Simulation summary

crystal, symmetry, system, functional, maximum first-shell bond length around carbon [Å], average Poisson strain [%]
orthorhombic Si₂CGe, Cmm2, +2% uniaxial deformation along [001], DFT-r2SCAN, 2.072, -0.489